First-principles data

DFT-HSE06 gives La on Zr's site next to Sc on Zr's site in monoclinic ZrO2 (P21/c) (charge -1, spin 1/2, about C1 symmetry, nucleus: Zr with 7 O at 2.02 to 2.37 Å, 2.09 Å from the atom with the most spin) (remark: this charge is never the stable one; the isotropic part is numerically unsure by about 3 MHz; the isotropic part lacks core polarization) a zirconium-91 principal hyperfine coupling (smallest in magnitude) of 13.4 MHz, a ⁹¹Zr principal hyperfine coupling constant of intermediate magnitude of 14.7 MHz and a largest-magnitude principal value of the ⁹¹Zr hyperfine tensor of 16.0 MHz.
DFT-HSE06 predicts that a pair made of a lanthanum dopant on a zirconium site and a lanthanum dopant on a zirconium site in ordered Hf₀.₅Zr₀.₅O₂ (Pc, monoclinic) (polar orthorhombic phase, Hf and Zr in alternate (001) planes, charge -1, spin 1/2, about C1 symmetry, nucleus: Zr with 7 O at 2.02 to 2.28 Å, 2.12 Å from the atom with the most spin) (remark: this charge is never the stable one; the isotropic part is numerically unsure by about 3 MHz; the isotropic part lacks core polarization) has a zirconium-91 principal hyperfine coupling (smallest in magnitude) of 14.3 MHz, a ⁹¹Zr principal hyperfine coupling constant of intermediate magnitude of 15.8 MHz and a largest-magnitude principal value of the ⁹¹Zr hyperfine tensor of 16.9 MHz.